[HSE06] TaCs3Te2Po2 [No. 42]: lowest optical phonon at the zone centre (negative if imaginary) = 23.77 cm⁻¹
[r²SCAN] AlTiBiLaO6 [No. 146]: lowest optical phonon at the zone centre (negative if imaginary) = 91.55 cm⁻¹
[r²SCAN] HgCu2GeS2Te2 [No. 5], (010) in-plane biaxial strain of -2%: lowest optical phonon at the zone centre (negative if imaginary) = 36.60 cm⁻¹
[r²SCAN] Lu3YO8 [No. 8]: lowest optical phonon at the zone centre (negative if imaginary) = 99.83 cm⁻¹
[r²SCAN] Cu5Ge [No. 155], (0001) in-plane biaxial strain of +0.8%: lowest optical phonon at the zone centre (negative if imaginary) = 107.6 cm⁻¹
[GGA-PBEsol] AlS [Pnnm]: lowest optical phonon at the zone centre (negative if imaginary) = 71.41 cm⁻¹, mean electronic relative permittivity = 6.083, long-wavelength refractive index (mean over directions) = 2.466
[GGA-PBEsol] Al2GaN3 [No. 164]: lowest optical phonon at the zone centre (negative if imaginary) = 168.2 cm⁻¹, mean lattice thermal conductivity at 300 K = 19.45 W/(m K), lattice thermal conductivity across the c axis at 300 K = 20.69 W/(m K), lattice thermal conductivity along the c axis at 300 K = 16.97 W/(m K), mean lattice thermal conductivity at 300 K with a single isotope of each element = 19.56 W/(m K)
[PET-MAD-S 1.6+D3(BJ) (machine-learned potential)] NOCl [P21/c], at 4 GPa: lowest optical phonon at the zone centre (negative if imaginary) = 71.64 cm⁻¹
[HSE06] Ga3Ir2Ti3 [No. 189], at the lattice parameters of Ti3Co2Ga3: lowest optical phonon at the zone centre (negative if imaginary) = 123.0 cm⁻¹
[PET-MAD-S 1.6 (machine-learned potential)] CsSbTe2 [No. 160]: lowest optical phonon at the zone centre (negative if imaginary) = 37.33 cm⁻¹
[r2SCAN+rVV10] ordered MoS0.5Te1.5 [No. 164], -3% biaxial strain parallel to (0001), zero out-of-plane strain: lowest optical phonon at the zone centre (negative if imaginary) = 17.93 cm⁻¹
[GGA-PBEsol] Mo2NbZrN4 [No. 25]: lowest optical phonon at the zone centre (negative if imaginary) = 174.6 cm⁻¹, electron-phonon coupling constant λ = 0.297, electrons' mean free path at 300 K = 7.210 nm